| Crystal | Space group | Case | Functional | Remark | Result |
|---|---|---|---|---|---|
| wurtzite AlN | P63mc | Hf on Al's site next to a vacancy of N, net spin 0 μB at charge +2 and 1 μB at charge +1 | DD-r²SCAN | the pair isn't bound at some charges | (+2/+1) CTL above the VBM 3.29 eV; (+2/+1) CTL below the CBM 3.35 eV |
| W-site Pb in free-standing 2H-WSe₂ single layer | - | - | rev-vdW-DF2 | such values missed their lab check | (+1/0) CTL above the VBM -0.03 eV; (+1/0) CTL below the CBM 1.63 eV; defect level ε(+1/0) with respect to the vacuum level -5.34 eV; (0/-1) CTL above the VBM 0.83 eV; (0/-1) CTL below the CBM 0.77 eV; defect level ε(0/-1) with respect to the vacuum level -4.48 eV |
| hexagonal La₂O₃ | - | substitutional Hf impurity at the La site complexed with a substitutional F impurity at the O site, minimum-energy configuration at every charge state | HSE06 hybrid DFT | not checked against measurements | (+2/+1) CTL above the VBM 4.69 eV; d(ET − EV)/dp, +2/+1 level 23 meV/GPa; ∂(E_CBM − ε(+2/+1))/∂P -18 meV/GPa |
| rutile GeO₂ | P4₂/mnm, #136 | substitutional Ga impurity at the Ge site complexed with a substitutional Ga impurity at the Ge site, minimum-energy configuration at every charge state | HSE06 hybrid DFT | not checked against measurements | (0/-1) CTL above the VBM 0.28 eV; d(ET − EV)/dp, 0/-1 level -5 meV/GPa; ∂(E_CBM − ε(0/-1))/∂P 58 meV/GPa |
| GaN | - | vacant Ga site complexed with a substitutional Be impurity at the Ga site, spin-polarized, total moment 1 μB at charge state +1 and 0 μB at charge state 0, not the lowest-energy structure but a metastable one at charge state 0 | DD-r²SCAN | the same atoms are lower as another defect | (+1/0) CTL above the VBM 2.01 eV; (+1/0) CTL below the CBM 1.68 eV |
| β-Ga₂O₃ | C2/m, #12 | substitutional Cl impurity at the O site complexed with a substitutional Ca impurity at the Ga site, minimum-energy configuration at every charge state | DD-r²SCAN | its two charges lie on unlike sites or axes; not checked against measurements | (+2/+1) CTL above the VBM 1.03 eV; d(ET − EV)/dp, +2/+1 level 21 meV/GPa; ∂(E_CBM − ε(+2/+1))/∂P 23 meV/GPa |
| CH on S's site in free-standing monolayer 1T-ZrS2 | - | - | dielectric-dependent range-separated hybrid r²SCAN | such values missed their lab check | (+1/-1) CTL above the VBM 1.26 eV; (+1/-1) CTL below the CBM 1.60 eV; defect level ε(+1/-1) with respect to the vacuum level -6.25 eV |
| cubic Y2O3 | Ia-3 | Hf on Y's site next to interstitial O, in its lowest form at each charge | r2SCAN meta-GGA | not checked against measurements | (+1/-1) CTL above the VBM 1.01 eV; d(ET − EV)/dp, +1/-1 level 1 meV/GPa; ∂(E_CBM − ε(+1/-1))/∂P 27 meV/GPa |
| MgZn3Se4 | P-43m | Sc on Zn's site, an ordered alloy | r²SCAN with HSE06 band edges + a polaron self-interaction correction | less sure for a partly filled d or f shell; the host's gap may be too narrow; this method missed its lab check | (+1/0) CTL above the VBM 2.31 eV; (+1/0) CTL below the CBM 0.33 eV |
| Si₂N₂O | Cmc2₁, #36 | substitutional Cu impurity at the Si site, total magnetization (μB): 1 for q = -2, 0 for q = -3 | HSE06 hybrid DFT | - | (-2/-3) CTL above the VBM 5.60 eV; (-2/-3) CTL below the CBM 1.00 eV |
| theta-Al₂O₃ | - | vacant O site complexed with a substitutional Ga impurity at the Al site, minimum-energy configuration at every charge state | HSE06 hybrid DFT | not checked against measurements | (0/-1) CTL above the VBM 6.34 eV; d(ET − EV)/dp, 0/-1 level 18 meV/GPa; ∂(E_CBM − ε(0/-1))/∂P 28 meV/GPa |
| an extra Ru atom in amorphous TeO2 | - | mean over cells' lowest sites | r²SCAN+rVV10 on r²SCAN geometries | not checked against measurements; a learned potential made the glass | (+4/+3) CTL above the VBM 1.06 eV; (+3/+1) CTL above the VBM 1.24 eV; (+1/0) CTL above the VBM 1.88 eV; (0/-1) CTL above the VBM 2.06 eV |
| HfSiO₄ | I4₁/amd, #141 | substitutional Y impurity at the Hf site complexed with a substitutional B impurity at the Si site, minimum-energy configuration at every charge state | DD-r²SCAN | the pair may not be bound; not checked against measurements | (-1/-2) CTL above the VBM 2.34 eV; d(ET − EV)/dp, -1/-2 level 3 meV/GPa; ∂(E_CBM − ε(-1/-2))/∂P 21 meV/GPa |
| ZrSiO₄ | I4₁/amd, #141 | substitutional W impurity at the Si site | HSE06 hybrid DFT | spin-orbit coupling matters here, and is left out; less sure for a partly filled d or f shell; the host's gap may be too narrow | (+2/+1) CTL above the VBM 3.47 eV; (+2/+1) CTL below the CBM 2.99 eV; (+1/0) CTL above the VBM 4.36 eV; (+1/0) CTL below the CBM 2.10 eV; (0/-1) CTL above the VBM 5.43 eV; (0/-1) CTL below the CBM 1.02 eV |
| extra lanthanum atom in amorphous SiOₓ where x = 1.75 | - | cell average, taking the minimum-energy configuration from each cell | r²SCAN+rVV10 on r²SCAN geometries | not checked against measurements; the glass is a bond-switching model | (+3/+1) CTL above the VBM 1.01 eV; (+1/0) CTL above the VBM 3.60 eV |
| m-HfO₂ | - | N at an interstitial site complexed with a substitutional Ta impurity at the Hf site, minimum-energy configuration at every charge state | r2SCAN meta-GGA | the pair may not be bound; not checked against measurements | (+3/+2) CTL above the VBM 0.98 eV; d(ET − EV)/dp, +3/+2 level -15 meV/GPa; ∂(E_CBM − ε(+3/+2))/∂P 21 meV/GPa |
| ordered Sc₀.₁₂₅Al₀.₈₇₅N | Cm, #8 | substitutional Gd impurity at the Sc site, atomically ordered alloy | HSE06 hybrid DFT | the host's gap may be too narrow; 4f levels left out | (+1/0) CTL above the VBM 0.58 eV; (+1/0) CTL below the CBM 4.76 eV |
| ordered Hf₀.₅Zr₀.₅O₂ | Pc, #7 | H at an interstitial site complexed with a vacant O site, O site, 1 Hf + 2 Zr neighbours at a mean 2.11 Å, net moment 1 μB at charge -2 and 0 μB at charge -3 | HSE06 hybrid DFT | the host itself traps this carrier about as well | (-2/-3) CTL above the VBM 5.40 eV; (-2/-3) CTL below the CBM 0.22 eV |
| Ru_i in amorphous Sc₂O₃ | - | cell average, taking the minimum-energy configuration from each cell | r2SCAN meta-GGA | not checked against measurements; a learned potential made the glass | (+4/+3) CTL above the VBM 1.23 eV; (+3/+2) CTL above the VBM 1.98 eV; (+2/+1) CTL above the VBM 2.26 eV; (+1/0) CTL above the VBM 2.88 eV; (0/-1) CTL above the VBM 3.44 eV |
| orthorhombic Sb₂Se₃ | Pnma, #62 | substitutional N impurity at the Se site, substitutional on Wyckoff letter c (multiplicity 4), antimony coordination number 3, mean neighbour distance 2.87 Å | HSE06 hybrid DFT | not checked against measurements | (+1/-1) CTL above the VBM 0.40 eV; (+1/-1) CTL below the CBM 1.04 eV |
| silicon adatom on free-standing single-layer 1T-SnS₂ | - | - | HSE06 hybrid DFT | depends on the cell's size; at one charge the adatom has sunk in, nearly as a split interstitial; the same atoms are lower as another defect; such values missed their lab check | (0/-1) CTL above the VBM 2.55 eV; (0/-1) CTL below the CBM -0.02 eV; defect level ε(0/-1) with respect to the vacuum level -4.90 eV |
| wurtzite ZnO | P63mc | Os on Zn's site, in its lowest form at each charge | HSE06 hybrid DFT | the spin is unsure; not checked against measurements | (+2/+1) CTL above the VBM 2.46 eV; d(ET − EV)/dp, +2/+1 level -15 meV/GPa; ∂(E_CBM − ε(+2/+1))/∂P 31 meV/GPa |
| an extra Ru atom in amorphous TiSi2O6 | - | mean over cells' lowest sites | PBEsol on r²SCAN geometries | not checked against measurements; a learned potential made the glass | (+3/+2) CTL above the VBM 0.63 eV |
| sellaite (MgF₂) | - | substitutional Be impurity at the Mg site | HSE06 hybrid DFT | the host's gap may be too narrow | (+1/0) CTL above the VBM 0.15 eV; (+1/0) CTL below the CBM 9.31 eV |
| Si | - | substitutional Zn atom complexed with a substitutional Sn atom, total magnetization (μB): 0 for q = 0, 1 for q = -1 | r2SCAN meta-GGA | this method missed its lab check | (0/-1) CTL above the VBM 0.27 eV; (0/-1) CTL below the CBM 0.50 eV |
| CaF₂ | Fm-3m, #225 | substitutional La impurity at the Ca site, spin-polarized, total moment 1 μB at charge state 0 and 0 μB at charge state -1, not the lowest-energy structure but a metastable one at charge state -1 | r2SCAN meta-GGA | one charge would lose its carrier to a band; this method missed its lab check | (0/-1) CTL above the VBM 8.27 eV; (0/-1) CTL below the CBM -0.24 eV |
| 4H-SiC | - | substitutional Sc impurity at the Si site complexed with a substitutional B impurity at the Si site, minimum-energy configuration at every charge state | r2SCAN meta-GGA | its two charges lie on unlike sites or axes; not checked against measurements | (0/-1) CTL above the VBM 0.29 eV; d(ET − EV)/dp, 0/-1 level 16 meV/GPa; ∂(E_CBM − ε(0/-1))/∂P -13 meV/GPa |
| yttrium substituting for molybdenum next to one hydrogen adatom in free-standing monolayer 2H-MoS₂ | - | - | rev-vdW-DF2 | the same atoms are lower as another defect; such values missed their lab check | (+1/0) CTL above the VBM -0.16 eV; (+1/0) CTL below the CBM 1.89 eV; defect level ε(+1/0) with respect to the vacuum level -6.32 eV; (0/-1) CTL above the VBM 0.83 eV; (0/-1) CTL below the CBM 0.90 eV; defect level ε(0/-1) with respect to the vacuum level -5.33 eV |
| monoclinic ZrO₂ | P2₁/c, #14 | substitutional Ba impurity at the Zr site, total magnetization (μB): 2 for q = +2, 1 for q = +1 | DD-r²SCAN | the same atoms are lower as another defect; the host itself traps this carrier about as well | (+2/+1) CTL above the VBM 0.96 eV; (+2/+1) CTL below the CBM 5.05 eV |
| cubic diamond (C) | - | monovacancy complexed with a substitutional Mg atom, spin-polarized, total moment 0 μB at charge state 0 and 1 μB at charge state -1, not the lowest-energy structure but a metastable one at charge state -1 | r2SCAN meta-GGA | may be a broken-symmetry spin state; this method missed its lab check | (0/-1) CTL above the VBM 1.86 eV; (0/-1) CTL below the CBM 2.49 eV |
| InP | - | substitutional Mo impurity at the In site, total magnetization (μB): 2 for q = +1, 1 for q = 0 | DD-r²SCAN | - | (+1/0) CTL above the VBM 1.15 eV; (+1/0) CTL below the CBM 0.33 eV |
| rhombohedral TiBaO₃ | R3m, #160 | substitutional Rh impurity at the Ti site | DD-RSH-CAM | less sure for a partly filled d or f shell; a charge may not be stable | (+1/0) CTL above the VBM 1.56 eV; (+1/0) CTL below the CBM 3.64 eV; (0/-1) CTL above the VBM 1.78 eV; (0/-1) CTL below the CBM 3.41 eV |